HSE gives HgCuLi$_{2}$Cl$_{6}$ in P1 a computed band gap of 2.74 eV.

HSE predicts that Cu$_{6}$PdGe$_{2}$ in Immm has a computed band gap of 0.00 eV.

HSE gives ZnPbBP$_{2}$O$_{9}$ in P$\bar{1}$ a computed band gap of 2.62 eV.

HSE predicts that InIrCl6 in C2 has a computed band gap of 3.69 eV.

HSE gives SnCaLi$_{2}$S$_{4}$ in I$\bar{4}$2m a computed band gap of 3.51 eV.

HSE gives NaLiY2S4 in Imma a computed band gap of 3.00 eV.

HSE gives Ba2PdNbO6 in Fm-3m a computed band gap of 0.00 eV.

HSE predicts that C$_{6}$H$_{11}$N$_{2}$O$_{4}$P in P$\bar{1}$ has a computed band gap of 4.86 eV.

HSE predicts that RhSbSe in P213 has a computed band gap of 1.19 eV.

r²SCAN predicts that AuCa$_{2}$Ge$_{3}$ in Fmmm has a computed band gap of 0.00 eV.

HSE gives C14H14Cl2N4Zn in P21 a computed band gap of 5.28 eV.

HSE predicts that GaNa$_{3}$K$_{6}$Sb$_{4}$ in P6$_{3}$/mmc has a computed band gap of 1.38 eV.

HSE predicts that Nd2Be2SiO7 in P-421m (remark: 4f levels left out) has a computed band gap of 6.70 eV.

HSE predicts that Al$_{4}$Fe$_{8}$C in Pmm2 has a computed band gap of 0.00 eV.

HSE gives CaRbH$_{2}$F in P4/mmm a computed band gap of 4.24 eV.

HSE predicts that YAsTe in Pnma has a computed band gap of 0.00 eV.

In experiments on Sb2Se3 (Pnma), the band gap is 1.2 eV (orthorhombic). r2SCAN+rVV10 predicts that orthorhombic Sb$_{2}$Se$_{3}$ has a computed band gap of 0.61 eV.

HSE predicts that ThGaBaN$_{3}$ in P2$_{1}$/m has a computed band gap of 2.20 eV.

r²SCAN gives Ga$_{5}$Co$_{3}$Zr$_{2}$ in Ibam a computed band gap of 0.00 eV.

r²SCAN predicts that TiNp$_{3}$Na$_{4}$S$_{8}$ in R$\bar{3}$m has a computed band gap of 0.00 eV.

HSE gives C$_{20}$H$_{14}$N$_{2}$ in P$\bar{1}$ a computed band gap of 3.71 eV.

r²SCAN predicts that Cu$_{12}$Y$_{4}$Ba$_{8}$O$_{27}$ in C2/m has a computed band gap of 0.00 eV.

HSE gives PdNa$_{2}$Cl$_{4}$ in P4/ncc a computed band gap of 2.91 eV.

HSE gives ZrScSe$_{3}$ in P$\bar{6}$c2 a computed band gap of 0.00 eV.

r²SCAN predicts that ZnCu$_{3}$Ca$_{2}$Si$_{4}$ in P$\bar{4}$m2 has a computed band gap of 0.00 eV.

HSE predicts that KRbCO$_{3}$ in C2/c has a computed band gap of 5.73 eV.

HSE gives TmDyLi$_{2}$Se$_{4}$ in P2/m (remark: 4f levels left out) a computed band gap of 2.40 eV.

HSE predicts that LaCm(PO4)2 in I-4m2 has a computed band gap of 6.90 eV.

HSE gives RbY(SO4)2 in P2/c a computed band gap of 7.86 eV.

r²SCAN predicts that Zn$_{6}$Sc$_{2}$Ca in P6/mmm has a computed band gap of 0.00 eV.

HSE predicts that PaCe$_{2}$Cs$_{2}$Se$_{6}$ in C2/m has a computed band gap of 2.13 eV.

r²SCAN predicts that AlZr$_{6}$N in R$\bar{3}$ has a computed band gap of 0.00 eV.